First-principles data

When a Ge atom (bonded to 1 Si at 2.41 Å and 2 Ge at 2.45 to 2.52 Å; 2.1 Å from the defect's centre; 6.2 Å into the Si0.5Ge0.5 from the interface) at a Si vacancy (charge -1; spin moment 1 μB; 4.9 Å into the Si0.5Ge0.5 from the interface) in a stack of fully strained Si0.5Ge0.5 on Si(001) is calculated with HSE06 (remark: one small model of the interface), the Ge IAO charge (ground state) is -0.15 e.
We ran HSE06 on a Ge atom (bonded to 1 B at 2.08 Å, 2 Si at 2.38 to 2.40 Å and 1 Ge at 2.43 Å; bonded to the added B; 1.7 Å into the Si0.75Ge0.25 from the Si0.75Ge0.25/SiO2 interface at the channel's lower face) at a Si dangling bond (backed by two Ge and one O) with B in place of the Si (charge 0; 0.9 Å into the Si0.75Ge0.25 from the Si0.75Ge0.25/SiO2 interface at the channel's lower face) in a stack of HfO2/SiO2 on Si0.75Ge0.25(001) strained to Si (remark: one small model of the interface; the alloy is an ordered stand-in) and found that its Ge IAO charge (ground state) is -0.06 e.